| Crystal | Symmetry | System | Functional | Remark | M_tot per cell [μ_B] | Largest atomic spin magnetic moment [μ_B] |
|---|---|---|---|---|---|---|
| double perovskite Cs2NaSbCl6 | Fm-3m | neutral Li interstitial, 30-atom cell | TASK | - | 1.008 | 0.427 |
| BaIrO6Sb | P312 | point defect Sb_i (q = 0), supercell of 27 atoms | GGA-PBEsol | - | 1 | 0.266 |
| CaMg6ZnO8 | P4/mmm | neutral Li interstitial, 32-atom cell | GGA-PBEsol | doubtful | 0.047 | 0.013 |
| InSe3Y | P3m1 | point defect V_In (q = 0), supercell of 35 atoms | SCAN+rVV10 | doubtful | 0.250 | 0.075 |